The (110) surface of CsO (Cmce) (10.6 Å film) was studied in HSE12s, where its ionization potential equals 2.84 eV.